Simulation summary

Q: What does HSE give for an adatom of N on free-standing monolayer h-BN (remark: not checked against measurements)?
A: The neutral-state formation energy with gaseous N2 as the reference phase is 4.76 eV, the zero-charge formation energy in B-rich growth conditions is 7.43 eV and the zero-charge formation energy in N-rich growth conditions is 4.76 eV.

Q: What does GGA-PBEsol give for amorphous solid Ir65P35 (liquid-quenched) (remark: a learned potential made the glass)?
A: The volumetric mass density is 14.9 g/cm^3.

Q: What does r2SCAN+rVV10 on rescaled rev-vdW-DF2 geometries give for Mo substituting for one Si atom 2.1 Å beneath the Ru/Si-terminated (110) surface of CsCl-type RuSi (remark: the same calculation in rev-vdW-DF2 missed its lab check on pure metals)?
A: The substitutional energy of Mo at the Si site (μ_Mo and μ_Si from the pure solids) is 1.70 eV and the energy of segregation from the corresponding site 4.2 Å deep to this site (negative if favorable) is -0.60 eV.

Task: estimate the ωB97M-V/C-PCM//B3LYP-D4 result for Si-Ge bond breaking by H2O in the water-solvated SiH(OH)2-GeH3 cluster model of SiGe (microsolvated by 3 additional waters, in pure water, associative channel) (remark: this method missed its lab check; in ωB97M-V/SMD it lies below a neighboring minimum, so is no barrier from that side).
Answer: G(TS1) − G(separated reactants) for Si–O formation at 25 °C 54.8 kJ mol⁻¹, ΔG‡ for H transfer via TS3 measured from the separated reactants at 25 °C 77.3 kJ mol⁻¹ and Gibbs free energy of the fourth transition state (H transfer) relative to the separated reactants at 25 °C 44.0 kJ mol⁻¹